GaN (P63mc) with Bi on 6.25% of the N sites (2.7×10²¹ cm⁻³), periodic array of neutral dopants, at the undoped r2SCAN lattice, no spin-orbit coupling by HSE06 on r²SCAN geometries (remark: not checked against measurements) -> calculated mean energy of the second-lowest Bi p level in the gap (above the valence band edge) 2.44 eV, calculated bottom of the second-lowest Bi p level in the gap (above the valence band edge) 2.43 eV, calculated top of the second-lowest Bi p level in the gap (above the valence band edge) 2.46 eV, filling of the second-lowest Bi p level in the gap 100 %, share on Bi of the second-lowest Bi p level in the gap 38 %